Formula & Space group & System & Method & Remark & Result \\
\hline
VLaO₄ & P2₁/c, no. 14 & Ir atom occupying a vanadium lattice site (Ir(V)), 1 in 4 & optB88-vdW & - & calculated gap between the highest occupied and lowest unoccupied levels 1.084 eV \\
Ga₄BAs₃Sb₂ & R3m, no. 160 & neutral H interstitial defect (Hᵢ), 40-atom cell & LDA & doubtful & cell spin magnetic moment 0.387 μ_B; maximum local spin moment 0.230 μ_B \\
Sn₂InAg₇Au₂ & P3m1, no. 156 & - & r²SCAN+SOC & - & D(E) averaged from about 0.4 eV below to about 0.4 eV above EF 0.296 states/eV per atom \\
Bi₂Ba₅OTe & P4/mmm, no. 123 & I atom occupying a Te lattice site (ITe), 1 in 4 & HSE06 & doubtful: it includes the strain energy of another functional's geometry & substitution energy E_sub 0.89 eV \\
Ga4Al4NP7 & Cm & neutral P vacancy (site 3 of 7), 32-atom cell & HSE06 & - & calculated gap between the highest occupied and lowest unoccupied levels 0.000 eV \\
NiPdGe & P4/nmm, no. 129 & In atom occupying a Ni lattice site (InNi), 1 in 8 & r²SCAN & - & substitution energy E_sub 2.82 eV \\
InTi₂N & P6₃/mmc, no. 194 & - & r²SCAN & - & average volume per atom 14.3 Å³/atom \\
Ni₂Ge & P6₃/mmc, no. 194 & Cd atom occupying a Ge lattice site (CdGe), 1 in 12 & r²SCAN & - & D(E) averaged from about 0.4 eV below to about 0.4 eV above EF 0.557 states/eV per atom \\
(010) ZnBeSe₂ surface & Pmc2₁, no. 26 & 6.6 Å film & LDA & - & electron affinity 3.58 eV \\
AuBa₃ & Cmcm, no. 63 & neutral missing Ba atom (VBa) (14-fold site), 24-atom cell, Au-rich & r²SCAN & - & energy of formation 0.77 eV \\
Ag5Se4 & I4/m & (101) surface, 11.8 Å film & vdW-DF-C09 & doubtful: the cells may differ in a second way, such as a distortion that only some of them made, so their differences needn't come from the stated change & work function Φ 5.38 eV \\
PdRh₃Y₄ & P4/mmm, no. 123 & Ir atom occupying a Rh lattice site (IrRh) (site 3 of 3), 1 in 12 & r²SCAN & - & D(E) averaged from about 0.4 eV below to about 0.4 eV above EF 0.484 states/eV per atom \\
MoNbN₂ & P6̄m2, no. 187 & neutral missing N atom (VN), 36-atom cell, from the pure elements & PET-OMat-S (machine-learned potential) & - & energy of formation 1.79 eV \\
Na2AlScTeSe3 & C2/m & - & PET-OMat-S (machine-learned potential) & - & average volume per atom 24.3 Å³/atom \\
Ta₅C₂N₃ & P6̄m2, no. 187 & neutral missing Ta atom (VTa) (next to 3 C and 3 N), 40-atom cell & r²SCAN & - & avg. 1NN radial relaxation around the defect (+ outward, − inward) 0.108 Å; max. displacement of host atoms 0.192 Å \\
Co₄Rh & P6̄m2, no. 187 & Fe atom occupying a Co lattice site (FeCo) (site 1 of 5), 12.5% Fe & HSE06 & doubtful: the run may have ended in a false, metastable or unconverged electronic or spin state & D(E) averaged from about 0.4 eV below to about 0.4 eV above EF 0.294 states/eV per atom; spin polarisation near the Fermi level -10.12 %; cell spin magnetic moment 18.14 μ_B; maximum local spin moment 3.292 μ_B \\
TlSe-type InGaTe2 & I4/mcm & Mg substituting for Ga, 1 in 8 & HSE06 & - & calculated gap between the highest occupied and lowest unoccupied levels 0.000 eV \\
Al₂Ga₂N₃As & Cm, no. 8 & neutral antisite As on the Ga sublattice (AsGa) (site 3 of 4), 32-atom cell, from the pure elements & r²SCAN+SOC & doubtful: it includes the strain energy of another functional's geometry & energy of formation 2.47 eV \\
(110) Al₂ZnSc₃ surface & P4/mmm, no. 123 & 4.6 Å film & r²SCAN & doubtful: the cells may differ in a second way, such as a distortion that only some of them made, so their differences needn't come from the stated change & work function Φ 3.37 eV \\
CoIrTi₄ & P4/mmm, no. 123 & - & PET-OMat-S (machine-learned potential) & - & average volume per atom 14.9 Å³/atom \\
(110) AlCoMn₂ surface & P4mm, no. 99 & 8.0 Å film & HSE06 & - & D(E) averaged from about 0.2 eV below to about 0.2 eV above EF 0.343 states/eV per atom; spin polarisation near the Fermi level 7.61 %; maximum local spin moment 4.199 μ_B \\
Hf₃Te₂ & I4/mmm, no. 139 & Al atom occupying a Hf lattice site (AlHf) (10-fold site), 16.7% Al & r²SCAN+D3(BJ) & - & D(E) averaged from about 0.4 eV below to about 0.4 eV above EF 0.511 states/eV per atom \\
(101̄0) SnNiY surface & P6̄2m, no. 189 & 18.7 Å film & PET-OMat-S (machine-learned potential) & - & surface energy σ 1.22 J m⁻² \\
AgCrY₂C & P4/mmm, no. 123 & Lu atom occupying an Y lattice site (LuY), 1 in 12 & r²SCAN & - & D(E) averaged from about 0.4 eV below to about 0.4 eV above EF 0.419 states/eV per atom; spin polarisation near the Fermi level -5.86 %; cell spin magnetic moment 15.25 μ_B; maximum local spin moment 2.486 μ_B \\